* loss of one H atom from adsorbed W(OH)Cl4 to the W(110) surface, leaving WOCl4* and H*: rev-vdW-DF2 O-H separation at the saddle point for the dissociating bond 1.30 Å, magnitude of the imaginary vibrational wavenumber at the saddle point, slab kept rigid 1526 cm-1, q_Bader(ads) at the TS -1.68 e, zero-point energy correction to the forward activation energy -0.20 eV
* wurtzite Al0.75Sc0.25N:O with 6.25% anion-site substitution and 2.08% of cation sites vacant for charge compensation, zero stress, one Al35Sc12N45O3 special quasirandom structure (SQS): r2SCAN open-circuit longitudinal sound velocity along the c axis 9.37 km/s